First-principles data

According to vdW-DF3-opt1, SnSiGe2 in C2/m has a formation energy from the elements of 0.06 eV per atom.

According to MACE-MPA-0 (machine-learned potential), CdScCsBr6 in P312, trigonal has a formation energy from the elements of -1.65 eV per atom.

At the rVV10 level, SnC2N2S2 in P-1, triclinic shows a formation energy from the elements of 0.00 eV per atom.

At the PET-OMat-S (machine-learned potential) level, Al3GaAs2PSb in Cm, monoclinic shows a formation energy from the elements of -0.36 eV per atom.